First-principles data

Formula; Case; Method; Remark; Complex binding energy (positive means attraction) for Fermi level at the host's own trapped hole's level [eV]
monoclinic hafnium(IV) oxide; defect pair of a magnesium-for-hafnium substitution and a titanium-for-hafnium substitution (MgHf–TiHf); HSE06; the host may rearrange around Mg_Hf(+2); -0.37